Simulation summary

At the r2SCAN level, monoclinic Ni3RhSi4 (Pm) shows a D_calc of 6.52 g/cm³, a decomposition energy ΔEd (compound minus competing phases) of 3 meV per atom, a cohesion energy of 5.31 eV atom⁻¹ and a total DOS at the Fermi energy of 0.24 per eV per atom.

At the r²SCAN+U level, 6H-SrMnO3 shows a D_calc of 5.56 g/cm³ and a decomposition energy ΔEd (compound minus competing phases) of 7 meV per atom.

At the r²SCAN+rVV10 level, rhombohedral Ba2BiSbO6 shows a D_calc of 7.49 g/cm³, a decomposition energy ΔEd (compound minus competing phases) of -65 meV per atom and a cohesion energy of 5.00 eV atom⁻¹.

At the r2SCAN level, AuBe5-type UNi5 shows a D_calc of 11.71 g/cm³, a cohesion energy of 5.00 eV atom⁻¹ and a total DOS at the Fermi energy of 0.597 per eV per atom. Experimentally, it has a density of 11.31 g/cm³ (face-centered cubic).

According to r2SCAN, orthorhombic Hg2CdSe2S (Cmc21) has a D_calc of 6.93 g/cm³, a decomposition energy ΔEd (compound minus competing phases) of 27 meV per atom and a cohesion energy of 2.08 eV atom⁻¹.

According to r2SCAN, orthorhombic Rh2Sn (Pnma) has a D_calc of 11.42 g/cm³, a decomposition energy ΔEd (compound minus competing phases) of -12 meV per atom, a cohesion energy of 5.09 eV atom⁻¹ and a total DOS at the Fermi energy of 0.55 per eV per atom.

According to r2SCAN, monoclinic LaAsO3 (P21/m) has a D_calc of 6.13 g/cm³, a decomposition energy ΔEd (compound minus competing phases) of -34 meV per atom and a cohesion energy of 5.73 eV atom⁻¹.

At the r²SCAN+rVV10 level, thortveitite-type Sc2Ge2O7 (C2/m) shows a D_calc of 4.24 g/cm³, a decomposition energy ΔEd (compound minus competing phases) of 37 meV per atom and a cohesion energy of 6.13 eV atom⁻¹.

At the r2SCAN level, tetragonal Y6Ir5 (I4/mmm) shows a D_calc of 10.45 g/cm³, a decomposition energy ΔEd (compound minus competing phases) of 49 meV per atom, a cohesion energy of 6.30 eV atom⁻¹ and a total DOS at the Fermi energy of 0.41 per eV per atom.

At the r2SCAN level, monoclinic Co3Se4 shows a D_calc of 6.92 g/cm³, a decomposition energy ΔEd (compound minus competing phases) of 36 meV per atom, a cohesion energy of 3.77 eV atom⁻¹ and a total DOS at the Fermi energy of 0.10 per eV per atom. As measured, Co3Se4 (bornhardtite, Fd-3m) has a density of 6.17 g/cm³.

At the r²SCAN+rVV10 level, monoclinic Bi4As2S3 (C2/m) shows a D_calc of 7.32 g/cm³, a decomposition energy ΔEd (compound minus competing phases) of 87 meV per atom, a cohesion energy of 3.00 eV atom⁻¹ and a total DOS at the Fermi energy of 0.06 per eV per atom.

According to r²SCAN+rVV10, rhombohedral Ag2MoBr6 (R-3) has a D_calc of 5.43 g/cm³, a decomposition energy ΔEd (compound minus competing phases) of 2 meV per atom and a cohesion energy of 2.92 eV atom⁻¹.

At the r2SCAN level, tetragonal RhGa5 (I4/mcm) shows a D_calc of 7.49 g/cm³, a decomposition energy ΔEd (compound minus competing phases) of 1 meV per atom, a cohesion energy of 3.59 eV atom⁻¹ and a total DOS at the Fermi energy of 0.37 per eV per atom.

At the r2SCAN level, tetragonal Hf5MoSi4 (P4/m) shows a D_calc of 10.61 g/cm³, a decomposition energy ΔEd (compound minus competing phases) of 7 meV per atom, a cohesion energy of 6.47 eV atom⁻¹ and a total DOS at the Fermi energy of 0.37 per eV per atom.

According to r2SCAN, tetragonal FeNbO4 (I41md) has a D_calc of 5.31 g/cm³, a decomposition energy ΔEd (compound minus competing phases) of 32 meV per atom and a cohesion energy of 6.10 eV atom⁻¹.

According to r²SCAN+rVV10, triclinic Sc5Se7 (P-1) has a D_calc of 4.67 g/cm³, a decomposition energy ΔEd (compound minus competing phases) of 11 meV per atom, a cohesion energy of 5.30 eV atom⁻¹ and a total DOS at the Fermi energy of 0.27 per eV per atom.

At the r2SCAN level, rhombohedral Ag3SnTe3 (R-3) shows a D_calc of 7.06 g/cm³, a decomposition energy ΔEd (compound minus competing phases) of 34 meV per atom, a cohesion energy of 2.79 eV atom⁻¹ and a total DOS at the Fermi energy of 0.27 per eV per atom.

According to r2SCAN, NaNi6Ge4 (R-3m) has a D_calc of 7.94 g/cm³, a decomposition energy ΔEd (compound minus competing phases) of 48 meV per atom, a cohesion energy of 4.26 eV atom⁻¹ and a total DOS at the Fermi energy of 0.42 per eV per atom.

At the r²SCAN+rVV10 level, rhombohedral CdIn4Sb4S (R3m) shows a D_calc of 5.50 g/cm³, a decomposition energy ΔEd (compound minus competing phases) of 39 meV per atom and a cohesion energy of 2.88 eV atom⁻¹.

According to r²SCAN+rVV10, cubic ZnBe3Se4 (P-43m) has a D_calc of 4.60 g/cm³, a decomposition energy ΔEd (compound minus competing phases) of 23 meV per atom and a cohesion energy of 3.90 eV atom⁻¹.

According to r2SCAN, orthorhombic Li3Cu13 (Amm2) has a D_calc of 7.60 g/cm³, a decomposition energy ΔEd (compound minus competing phases) of 17 meV per atom, a cohesion energy of 3.46 eV atom⁻¹ and a total DOS at the Fermi energy of 0.30 per eV per atom.

At the r2SCAN level, Sm2Pt9Al3 (C2/c) shows a D_calc of 15.04 g/cm³, a decomposition energy ΔEd (compound minus competing phases) of 5 meV per atom and a total DOS at the Fermi energy of 0.36 per eV per atom.

At the r2SCAN level, cubic Y4Rh7Sb6 (Im-3m) shows a D_calc of 8.97 g/cm³, a decomposition energy ΔEd (compound minus competing phases) of -33 meV per atom, a cohesion energy of 5.07 eV atom⁻¹ and a total DOS at the Fermi energy of 0.47 per eV per atom.

According to PBEsol, tetragonal Ti4NiAg (P4/mmm) has a D_calc of 6.44 g/cm³, a decomposition energy ΔEd (compound minus competing phases) of 0 meV per atom and a total DOS at the Fermi energy of 0.69 per eV per atom.

According to r2SCAN, orthorhombic Cu2ZnSnSe2S2 (Fmm2) has a D_calc of 5.18 g/cm³, a decomposition energy ΔEd (compound minus competing phases) of 22 meV per atom and a cohesion energy of 3.44 eV atom⁻¹.

At the r²SCAN+rVV10 level, BiCuMo2O8 (C2/m) shows a D_calc of 6.39 g/cm³ and a cohesion energy of 5.24 eV atom⁻¹.

According to r²SCAN+rVV10, orthorhombic ordered Mg0.25Cd0.75Te (Amm2) has a D_calc of 5.28 g/cm³, a decomposition energy ΔEd (compound minus competing phases) of 2 meV per atom and a cohesion energy of 2.62 eV atom⁻¹.

At the r2SCAN level, orthorhombic Ta2Ni5 (Ibam) shows a D_calc of 12.49 g/cm³, a decomposition energy ΔEd (compound minus competing phases) of 85 meV per atom, a cohesion energy of 5.85 eV atom⁻¹ and a total DOS at the Fermi energy of 0.95 per eV per atom.

At the r2SCAN level, hexagonal V4SiC2 (P63/mmc) shows a D_calc of 5.54 g/cm³, a cohesion energy of 6.09 eV atom⁻¹ and a total DOS at the Fermi energy of 0.514 per eV per atom.

According to r²SCAN+rVV10, tetragonal ordered Mg0.2Hg0.8Te (I-4m2) has a D_calc of 7.06 g/cm³, a decomposition energy ΔEd (compound minus competing phases) of 7 meV per atom and a cohesion energy of 2.06 eV atom⁻¹.

At the r²SCAN+rVV10 level, cubic Pb31SnSe32 (Pm-3m) shows a D_calc of 8.12 g/cm³, a decomposition energy ΔEd (compound minus competing phases) of 2 meV per atom and a cohesion energy of 3.55 eV atom⁻¹.

At the r2SCAN level, triclinic ErCuW2O8 (P-1) shows a D_calc of 7.94 g/cm³ and a decomposition energy ΔEd (compound minus competing phases) of 23 meV per atom.